Simulation summary

formula; symmetry; theory; result
InSb2Te4; Cmcm; hybrid DFT (HSE06); calculated band gap in the presence of spin-orbit coupling 0.00 eV
Sc3ZrSn2C2; P3m1; DFT (r2SCAN); "stiffness coefficient c11 218 GPa; stiffness coefficient c12 60.9 GPa; stiffness coefficient c13 53.1 GPa; stiffness coefficient c33 211 GPa; stiffness coefficient c44 67.8 GPa; stiffness coefficient c14 -4.2 GPa"
Zr5ZnSb2; I4/mcm; DFT (r2SCAN); "occupation n_4d per Zr atom 3.3; occupied Zr 4d band center relative to the Fermi level -1.53 eV; occupation n_3d per Zn atom 9.9; occupied Zn 3d band center relative to the Fermi level -6.92 eV; occupation n_5s per Sb atom 1.5; occupied Sb 5s band center relative to the Fermi level -10.17 eV"
CoIr3; P63/mmc; DFT (r2SCAN); "interband ε_2 at 0.5 eV 92; interband ε_2 at 0.75 eV 88; interband ε_2 at 1 eV 68; interband ε_2 at 1.25 eV 52; interband ε_2 at 1.5 eV 45; interband ε_2 at 2 eV 40"
IrAsO4; I4_1md; DFT (r2SCAN); volume per atom 10.3 Å³/atom
Sr3Si5; Fdd2; DFT (r2SCAN); calculated E_gap 0.00 eV
YMg2Co; P-1; DFT (r2SCAN); "principal component of the electric field gradient at the yttrium site -6.58 ×10²¹ V/m²; quadrupole asymmetry parameter for yttrium 0.50; principal component of the electric field gradient at the cobalt site -2.83 ×10²¹ V/m²; quadrupole asymmetry parameter for cobalt 0.03; magnitude of the Co quadrupole coupling constant 28.7 MHz; highest pure quadrupole resonance frequency of cobalt 6.16 MHz"
SCBO; I4/mcm; DFT (r2SCAN); "∂E_g/∂p 8.0 meV/GPa; calculated hydrostatic deformation potential of the gap (dE_g/dlnV) -0.47 eV; calculated hydrostatic deformation potential of the lowest direct gap (dE/d ln V) -0.56 eV; normalized volume derivative of the magnetic moment, (V/M)(dM/dV) 0.03; B 58.7 GPa"
Cs3Sm2AcTe6; C2/m; r2SCAN+rVV10; "hole effective mass along a 0.49 m_0; effective hole mass parallel to b 0.50 m_0; hole effective mass m_h* normal to the (001) plane 2.7 m_0"
LiPbClF2; Cmcm; DFT (r2SCAN); "mean Li Bader volume 3.3 Å^3; mean Pb Bader volume 22.0 Å^3; mean Cl Bader volume 32.1 Å^3; mean F Bader volume 15.1 Å^3"
ZrFeIrAl; F-43m; DFT (r2SCAN); atomization energy per atom with SOC 5.68 eV atom⁻¹
Mg2GaCrN4; Pmn2_1; DFT (r2SCAN); "opposite-spin valence band edge below the VBM 1.54 eV; opposite-spin conduction band edge above the CBM 0.91 eV"
Sc2HfZn3; P-3m1; DFT (r2SCAN); "Fermi-level density of states g(E_F) in the presence of SOC 0.70 per eV per atom; atomization energy per atom with SOC 3.40 eV atom⁻¹"
CaF2-type PtGa2; -; DFT (r2SCAN); "wavelength of the dip in reflectivity 420 nm; reflectance at the dip minimum 31 %"
V3OF11; P1; r2SCAN+U+rVV10; "mean Bader charge on vanadium atoms 2.46 e; mean Bader charge on oxygen atoms -0.78 e; mean Bader charge on fluorine atoms -0.60 e"
K2CaZn2O4; C2/m; DFT (r2SCAN); "energy above the hull (EAH) 49 meV per atom; E_coh 3.88 eV atom⁻¹; calculated density 3.77 g/cc"
Ca4Rh3C5; C2/m; DFT (r2SCAN); "interband ε_2 at 3 eV 9.5; interband ε_2 at 5 eV 4.5"
V15WFe4; P4/mmm; r2SCAN + SOC; "magnetocrystalline anisotropy constant -0.48 MJ/m³; MCA energy -0.055 meV per magnetic atom"
Sr2LaBiO6; R-3; hybrid DFT (HSE06); "calculated lowest direct bandgap 4.05 eV; calculated band gap in the presence of spin-orbit coupling 3.78 eV; calculated direct band gap with SOC 4.09 eV"
colquiriite-type LiCaGaF6; -; hybrid DFT (HSE06); calculated E_gap 9.16 eV
Hf7SiO16; P1; DFT (r2SCAN); "conduction-band effective mass at 4° to the b direction 3.4 m_0; effective electron mass along c* 6.3 m_0; electron mass parallel to the a-axis 8.7 m_0"
TiNiPdZn; I-4m2; DFT (r2SCAN); "wavelength of the dip in reflectivity 420 nm; reflectance at the dip minimum 50 %"
Cu(NO3)2·6H2O; P-1; hybrid DFT (HSE06); calculated E_gap 4.53 eV
Mn4Zn2CN; P-3m1; DFT (r2SCAN); "normalized volume derivative of the magnetic moment, (V/M)(dM/dV) 0.96; B 115 GPa"
Sc5TiCu6; Immm; DFT (r2SCAN); "real permittivity ε′ at 633 nm -2.8; imaginary permittivity ε″ at 633 nm 8.7"
C13H19ClO4; P2_1; hybrid DFT (HSE06); "calculated lowest direct bandgap 5.80 eV; calculated band gap in the presence of spin-orbit coupling 5.80 eV"
Zr6Fe2Zn; Immm; DFT (r2SCAN); "Zr-4d N(E_F) per eV per Zr atom 0.80; Fe-3d N(E_F) per eV per Fe atom 0.46; Zn-3d N(E_F) per eV per Zn atom 0.013"
Mn3In2Sb3O14; C2/m; hybrid DFT (HSE06); calculated E_gap 2.13 eV
CsHgUBr6; P-31c; r2SCAN+U; "principal component of the electric field gradient at the cesium site 2.40 ×10²¹ V/m²; quadrupole asymmetry parameter for cesium 0.00; magnitude of the Cs quadrupole coupling constant 0.199 MHz; highest pure quadrupole resonance frequency of cesium 0.043 MHz; principal component of the electric field gradient at the bromine site 11.9 ×10²¹ V/m²; quadrupole asymmetry parameter for bromine 0.34"
Mn2Se3; P-3m1; r2SCAN+rVV10; manganese site moment 3.91 Bohr magnetons
SrZnGa; Imm2; DFT (r2SCAN); "mean Bader charge on strontium atoms 1.31 e; mean Bader charge on zinc atoms -0.53 e; mean Bader charge on gallium atoms -0.78 e"
Y5SnS4; I4/m; DFT (r2SCAN); "interband ε_2 at 0.5 eV 38; interband ε_2 at 0.75 eV 15; interband ε_2 at 1 eV 6.1; interband ε_2 at 1.25 eV 3.2; interband ε_2 at 1.5 eV 2.5; interband ε_2 at 2 eV 5.2"